Calculated properties

With r2SCAN+rVV10, we obtain for the ligand transfer O* + COCl2 → O-COCl* + Cl*, which hands Cl to a top Zr atom (originally bonded to 6 O) on bare monoclinic ZrO2(-111) (1.33 nm² cell) a length of the new Cl-Zr bond in the product of 2.45 Å and a length of the new C-O bond in the product of 1.28 Å.